DFT results

a tetragonal ordered In0.6Ga0.4P(100) slab in I-4m2 (4.0-Å-thick slab) was studied in GGA-PBEsol, where its computed band gap equals 1.34 eV.
A neutral Se-site vacancy (V_Se) in a sheet of ordered InSe0.5S0.5 (32-atom simulation cell) was studied in r2SCAN+D3(BJ)-ATM (remark: doubtful), where its ionization potential equals 5.89 eV.
The (100) surface of ScRuCoP2 in I-4m2 (5.7 Å film) was studied in MS0 (remark: doubtful: it includes the strain energy of another functional's geometry), where its surface energy equals 2.01 J/m².
Within HSE06 hybrid DFT, monoclinic Pd4Ni4Sn3Ge in Cm (remark: doubtful: it relaxed to a cell whose proportions differ from the given one's by over 8%) is found to have a computed band gap of 0.00 eV.
A Re-on-Pt substitution (Re_Pt) in rhombohedral PtTe in R-3m (1-in-14 replacement) was studied in optB88-vdW (remark: doubtful: it includes the strain energy of another functional's geometry), where its substitution energy equals 2.09 eV.
orthorhombic Sr8S2Te5Se in Immm was studied in HSEsol (remark: doubtful: it includes the strain energy of another functional's geometry), where its energy of mixing from Sr4SSe3 and Sr4STe3 in the Cmmm structure equals 22.73 meV/atom.
Within r2SCAN meta-GGA, monoclinic CuIn2Bi2 in C2/c is found to have a lattice constant a of 6.453 Å, a lattice constant b of 12.32 Å and a lattice constant c of 6.428 Å.
The (001) surface of MgCd2S3 in Immm (11.3 Å film) was studied in HSE06 hybrid DFT, where its surface energy equals 0.65 J/m².
In experiments on PbO2 (β, P42/mnm), the optical gap is 1.7 eV. monoclinic PbO2 in C2/m was studied in HISS, where its computed band gap equals 1.34 eV.
Within HSE06 hybrid DFT, triclinic Ca5Li in P-1 is found to have a volume of 40.5 Å³ per atom.
Within TASK, an In-on-Pb substitution (In_Pb) (site 1 of 2) in rhombohedral LiScPb2O6 in R3 (12.5% In-doped) is found to have a net spin moment of the cell of 1 μB and a largest spin moment on one atom of 0.130 μB.
a cubic TaCo2In(110) slab in Fm-3m (8.6-Å-thick slab) was studied in SevenNet-0 (machine-learned potential), where its surface energy equals 1.32 J/m².
A Sn-on-vanadium substitution (Sn_V) in orthorhombic Cs2AgVS4 in Fddd (16.7% Sn-doped) was studied in DFT-LDA, where its net spin moment of the cell equals 0.912 μB and its largest spin moment on one atom equals 0.095 μB.
monoclinic ordered Pb4Se1.5S1.5 in C2/m was studied in SevenNet-l3i5 (machine-learned potential) (remark: doubtful: the cell and its end members may not have kept one structure), where its energy of mixing from Pb4S3 and Pb4Se3 in the R-3m structure equals -4.936 meV/atom.
Within r2SCAN+SOC, a tetragonal Rh2Pt3(110) slab in I4/mmm (7.7-Å-thick slab) (remark: doubtful: it includes the strain energy of another functional's geometry) is found to have a surface energy of 2.26 J/m².
A F-on-O substitution (F_O) in rhombohedral Y3O in R-3c (1-in-8 replacement) was studied in r2SCAN meta-GGA, where its lattice constant a equals 6.220 Å, its lattice constant c equals 16.87 Å, its mean distance from the doped site to its 6 nearest neighbours equals 2.555 Å and its change in volume per atom equals 0.889 %.
A Ru-on-Pd substitution (Ru_Pd) in trigonal TiPdGe in P31m (1-in-9 replacement) was studied in r2SCAN+SOC (remark: doubtful: it includes the strain energy of another functional's geometry), where its substitution energy equals 0.22 eV.
A neutral Co-on-Rh antisite defect (Co_Rh) in tetragonal TaRhCoZn in I-4m2 (32-atom cell, μi = μi(pure element)) was studied in SOGGA (remark: doubtful: it includes the strain energy of another functional's geometry), where its formation energy equals 0.73 eV.
Within HSE12s, a tetragonal Ta5Cu4Ge4(101) slab in I4/m (6.9-Å-thick slab) (remark: doubtful: it includes the strain energy of another functional's geometry) is found to have a surface energy of 2.37 J/m².
a monoclinic Pt5Cu(110) slab in C2/m (8.0-Å-thick slab) was studied in WC (remark: doubtful: it includes the strain energy of another functional's geometry), where its surface energy equals 2.36 J/m².
a tetragonal ordered Sc0.2In0.8N(100) slab in I4/m (7.3-Å-thick slab) was studied in HSE06 hybrid DFT (remark: doubtful: the cells may differ in a second way, such as a distortion that only some of them made, so their differences needn't come from the stated change), where its computed band gap equals 0.60 eV.
a tetragonal TiPd(110) slab in P4/mmm (21.7-Å-thick slab) was studied in HISS, where its work function equals 3.93 eV.
A Si-on-Al substitution (Si_Al) (site 2 of 3) in monoclinic ordered In0.5Al0.5N in Cm (1-in-8 replacement) was studied in r2SCAN meta-GGA, where its substitution energy equals 1.96 eV.
MnPt2Ni9 in P-3m1 was studied in GGA-PBEsol, where its lattice constant a equals 5.055 Å, its lattice constant c equals 6.196 Å, its density equals 11.79 g/cm³, its mean distance to the nearest neighbour equals 2.507 Å and its shortest distance between two atoms equals 2.506 Å.